amorphous InGaZnO4 of low density (4.75 g/cm³), O atom (bonded to 1 In, 1 Ga and 1 Zn; 3.42 Å from the defect) at an O vacancy (charge 0; the missing O was bonded to 1 In and 1 Ga; nearest metals In at 1.6 Å, Ga at 1.6 Å, In at 3.2 Å, Zn at 3.6 Å and Ga at 3.8 Å) by LAK on r2SCAN geometries (remark: such values missed their lab check; a learned potential made the glass) -> C_Q(¹⁷O) 4.08 MHz
amorphous oxide with a metal composition of In:Ga:Zn = 1:2:1, O atom (bonded to 1 In, 1 Ga and 2 Zn; 3.42 Å from the defect) at interstitial H (charge -1; as H on metal; nearest metals Zn at 1.5 Å, Ga at 2.1 Å, In at 3.3 Å, Zn at 3.4 Å and Ga at 3.5 Å) by DFT-r2SCAN (remark: such values missed their lab check; a learned potential made the glass; usually not the lowest form at this charge; includes a lasting rearrangement of the glass) -> C_Q(¹⁷O) 2.88 MHz, electric field gradient asymmetry parameter 0.76
amorphous In-Ga-O with In:Ga = 1:1, O atom (bonded to 2 In and 1 Ga at 1.84 to 2.16 Å), melt-quench model no. 1, without defects by LAK on r2SCAN geometries (remark: such values missed their lab check; a learned potential made the glass) -> C_Q(¹⁷O) 3.70 MHz